Computed values

Q: What does DFT (PBEsol) give for rhombohedral Nb₂TaC₃ (R32) (uniaxial [0001] strain of +3%)?
A: The softest optical mode frequency at q = 0 (negative if unstable) is 154.7 1/cm.

Task: estimate the r2SCAN meta-GGA result for orthorhombic NiTaGe₂Si₂ (F222).
Answer: DOS near EF (about ±0.2 eV) 0.576 states/eV per atom

Task: estimate the DFT (PBE) result for tetragonal Cd₃Ca₂As₃ (P4mm).
Answer: calculated electronic band gap 0.0 eV

Q: What does DFT (PBE) give for monoclinic KSbS₂ (C2/c) (shear strain of +2.25% between the [001] and [010] directions)?
A: The directionally averaged hole effective mass (harmonic mean) is 0.986 mₑ.